DFT results

Within LAK on r²SCAN geometries, a Zn atom (neighbours O at 1.84, 1.90 and 1.93 Å; H at 1.74 Å; nearest metal Ga at 2.91 Å; 1.74 Å from the defect) at interstitial H (charge 0; as H on metal; nearest metals Zn at 1.7 Å, In at 2.6 Å, In at 2.8 Å, In at 3.0 Å and Ga at 3.2 Å) in amorphous InGaZnO4 of low density (4.75 g/cm³) (remark: a learned potential made the glass; the structure isn't a minimum in HSE06; the isotropic part lacks core polarization; this form is never the stable one in HSE06) is found to have an A_iso(⁶⁷Zn) of -65.0 MHz, a smallest-magnitude principal component of the zinc-67 hyperfine interaction of -38.2 MHz, an intermediate-magnitude principal component of the zinc-67 hyperfine interaction of -73.8 MHz and a principal ⁶⁷Zn hyperfine coupling constant of largest magnitude of -83.0 MHz.
Within r²SCAN, a Zn atom (neighbours O at 2.03, 2.04, 2.04 and 2.27 Å; nearest metal Zn at 2.89 Å; 2.03 Å from the defect) at an O vacancy (charge +1; the missing O was bonded to 1 Ga and 3 Zn; nearest metals Zn at 1.7 Å, Zn at 2.0 Å, Zn at 2.6 Å, Ga at 2.7 Å and Ga at 3.4 Å) in amorphous In-Ga-Zn-O (In:Ga:Zn = 1:3:6) (remark: not checked against measurements; a learned potential made the glass; the isotropic part lacks core polarization; this form is never the stable one in HSE06) is found to have an A_iso(⁶⁷Zn) of 122 MHz, a smallest-magnitude principal component of the zinc-67 hyperfine interaction of 116 MHz, an intermediate-magnitude principal component of the zinc-67 hyperfine interaction of 119 MHz and a principal ⁶⁷Zn hyperfine coupling constant of largest magnitude of 132 MHz.